Relaxed structures from a DFT study of the gas-phase reaction WF6 + Si(OH)3(Si(OH)3) → W(Si(OH)3)F5 + SiF(OH)3; second reactant: a molecular model of an oxygen vacancy, surface modeled: silica

They can include metastable forms and fragments. Learned potentials proposed many of the starting structures.

A free molecule (5 F, 3 H, 3 O, 1 Si and 1 W atoms, singlet), relaxed in ωB97X-D3(BJ):
13
pbc="F F F"
W 0.029 1.476 -0.155
F -1.001 1.323 1.387
F 1.376 2.442 -0.984
F 1.397 1.255 1.104
F -0.183 0.737 -1.865
F -1.438 2.487 -0.668
O 1.078 -1.653 -0.959
H 0.935 -1.444 -1.889
Si 0.003 -1.069 0.108
O 0.386 -1.496 1.624
H 1.101 -1.02 2.06
O -1.52 -1.521 -0.24
H -2.163 -1.517 0.478
